With GGA-PBEsol, we obtain for monoclinic AgCuIn6(110) surface (C2/m) (11.7 Å thick film) a DOS near EF (about ±0.2 eV) of 0.412 states/eV per atom.
As measured, BN (cubic, F-43m) has an electron affinity of -0.3 eV. With GGA-PBEsol, we obtain for w-BN(10-10) surface (6.6 Å thick film) an electron affinity χ of 1.41 eV.
With optB86b-vdW, we obtain for monoclinic WMoGe2Si2(100) surface (C2/m) (16.0 Å thick film) an electron work function of 4.60 eV.
With DFT-LDA, we obtain for a neutral Ge-on-Sn antisite in Sn2SiGeO8 (Immm) (24-atom cell, from the pure elements) (remark: doubtful: it includes the strain energy of another functional's geometry) an energy of formation of 0.33 eV.
With GGA-PBE, we obtain for a two-dimensional crystal of Cd2AsPO6 (remark: doubtful) a valence band maximum below the vacuum level of 7.41 eV.
With GGA-PBE, we obtain for orthorhombic IrPtO4(010) surface (Cmmm) (12.9 Å thick film) an electron work function of 6.32 eV.
Calculations on rubidium replacing cesium in tetragonal CsOs2O6 (I41/amd) (1/4 substitution) with MACE-MPA-0 (machine-learned potential) yield a substitution energy of 0.14 eV.
With GGA-PBEsol, we obtain for a neutral antimony monovacancy in monoclinic InGa2N2Sb (Cm) (simulation box of 30 atoms) a DOS near EF (about ±0.4 eV) of 0.135 states/eV per atom.
Calculations on tetragonal NbBi(110) surface (I41md) (8.2 Å thick film) with WC (remark: doubtful: it includes the strain energy of another functional's geometry) yield a specific surface energy of 0.95 J m-2.
Calculations on CuAl2-type AgIn2(101) surface (4.5 Å thick film) with GGA-PBE yield a mean nearest-neighbor separation of 2.921 Å, a slab thickness d between the centres of the outermost atoms of 3.241 Å and a minimum distance between any two atoms of 2.910 Å.
In experiments on undoped HfSiO4 (amorphous), the band gap is 6.0 eV. Calculations on a neutral oxygen monovacancy (next to 1 Hf and 2 Si) in orthorhombic HfSiO4 (Cmmm) (simulation box of 24 atoms) with HSE06@PBE yield a computed largest eigenvalue gap in the neighborhood of the Fermi level of 3.368 eV and a computed HOMO-LUMO energy gap ΔEHL of 0.620 eV.
With GGA-PBE, we obtain for orthorhombic PdSe2(100) surface (12.6 Å thick film) a specific surface energy of 0.22 J m-2.